{"formula": "bixbyite indium sesquioxide", "sg": "Ia-3", "case": "Rh_In center, charge +2, spin 1, on the In site with 6 O at a mean 2.18 Å, about Ci symmetry, nucleus: In with 6 O at 2.10 to 2.27 Å, 3.87 Å from the atom with the most spin, mean of 2 alike", "xc": "r2SCAN on HSE06 geometries", "¹¹⁵In nuclear quadrupole coupling constant [MHz]": -149, "N↑ − N↓ in the atom's Voronoi cell [electrons]": 0.001}